Simulation summary

- Fe5Al6 (Immm): PET-OMat-S (machine-learned potential) average volume per atom 12.9 Å^3/atom
- CaCoPdGe2(100) surface (#119), 6.1 Å thick: PET-OMat-S (machine-learned potential) surface energy σ 1.06 J/m2
- LiYF4 (I41/a): GW (G₀W₀@r2SCAN) theoretical electronic band gap 11.66 eV [observed: band gap 10.3 eV (scheelite, single crystal)]
- Sc2Ag2CrW3O16 (P-4m2): PET-MAD-S 1.6 (machine-learned potential) average volume per atom 13.4 Å^3/atom
- Ti3Te, (111) film, thickness ~7 Å, Hf replacing the outermost Ti atoms: HSEsol+SOC (remark: doubtful) E_vac − E_CBM 3.99 eV
- In3GaN2As2 (#8): DFT-PBEsol heat of formation -0.03 eV/atom
- Ga8PAs7 (#146), Ge_Ga (site 2 of 4), 1-in-16 replacement: r2SCAN+D3(BJ)-ATM largest local magnetic moment (spin contribution) 0.100 μB
- Ga7PAs6 (#160), v_As^{×} (site 2 of 6), periodic cell with 42 atoms: DFT-r2SCAN theoretical largest spacing between adjacent energy levels near the Fermi level 0.247 eV, theoretical occupied-unoccupied gap 0.000 eV
- OsSi2 (osmium disilicide) (#64): DFT-HSE06 (remark: doubtful: it includes the strain energy of another functional's geometry) heat of formation -0.58 eV/atom [observed: formation enthalpy -24.6 kcal/mol (298 K)]
- GdRuO4 (P21/c), (001) surface, 3.6 Å film: DFT-r2SCAN (remark: not the ground state) E_vac − E_CBM 4.28 eV
- CuSn4 (P4/nbm): DFT-HSE06 electronic density of states near the Fermi level (within about 0.2 eV) 0.375 states/eV per atom
- Nb4SnSe8 (#216), Sb_Sn, 1-in-4 replacement: r2SCAN+D3(BJ)-ATM (remark: doubtful: the moment doesn't fit the electron count, so bands are partly filled on this k-mesh) total spin moment per cell 3.754 μB, largest local magnetic moment (spin contribution) 0.339 μB
- Sc6Bi3SbTe2 (#5): DFT-PBEsol heat of formation -0.94 eV/atom
- BaCaIr2N2 (#115), Sr_Ca, 1-in-4 replacement: SCAN+rVV10 (remark: doubtful: it includes the strain energy of another functional's geometry) substitutional energy 0.33 eV
- Ba2RuInO6 (#225), Sn_In, 1-in-4 replacement: DFT-PBEsol (remark: not the ground state) substitutional energy -0.17 eV
- In2Al2PSb3 (#1), Sn_Sb (site 2 of 3), 1-in-12 replacement: DFT-HSE06 (remark: doubtful: it includes the strain energy of another functional's geometry) substitutional energy 1.35 eV
- Cd4Hg2S3Se3 (#25), Hg_i^{×}, 24-atom simulation cell, with respect to the elemental phases: r2SCAN+D3(BJ)-ATM defect formation enthalpy ΔHf 1.87 eV
- NaO4I(001) surface (#15), 5.9 Å thick: revTPSS valence band maximum below the vacuum level 8.29 eV
- Nb3B2 (#127), Mo_Nb (6-fold site), 1-in-18 replacement: DFT-r2SCAN electronic density of states near the Fermi level (within about 0.4 eV) 0.281 states/eV per atom
- NbAu2 (#191), Zr_Au, dopant: Zr, 8.33%: DFT-PBEsol electronic density of states near the Fermi level (within about 0.4 eV) 0.628 states/eV per atom
- Ca2CoWO6 (#225): PET-OMat-S (machine-learned potential) bulk modulus B 149 GPa
- Ti4RuPd(101) surface (#123), 5.8 Å thick: WC E_vac − EF 2.87 eV
- Cu3SbSe4 (#31), v_Cu^{×} (site 2 of 2), periodic cell with 32 atoms: DFT-PBEsol electronic density of states near the Fermi level (within about 0.4 eV) 0.397 states/eV per atom
- Ti2IrO5 (#12): DFT-r2SCAN min. internuclear distance 1.837 Å
- PtSeTe (#11): AM05 electronic density of states near the Fermi level (within about 0.2 eV) 0.345 states/eV per atom
- AgGaSTe (Cc), (010) surface, 12.7 Å film: DFT-PBEsol valence band maximum below the vacuum level 5.42 eV
- Rh2NiSn(110) surface (#225), 4.3 Å thick: optPBE-vdW E_vac − EF 4.81 eV
- Na4CdAs2(11-20) surface (#166), 5.1 Å thick: DFT-r2SCAN surface energy σ 0.35 J/m2
- Mo4CoGaSe7S (R3m): DFT-HSE06 magnetic moment 0.14 Bohr magnetons per atom
- WMo2AlN4 (P3m1): optPBE-vdW electronic density of states near the Fermi level (within about 0.4 eV) 0.568 states/eV per atom
- Ca3GaN (#221): DFT-HSE06 electronic density of states near the Fermi level (within about 0.4 eV) 0.497 states/eV per atom
- RuO3 (ruthenium(VI) oxide) (#182), Cl_O, 1-in-18 replacement: DFT-HSE06 electronic density of states near the Fermi level (within about 0.4 eV) 0.360 states/eV per atom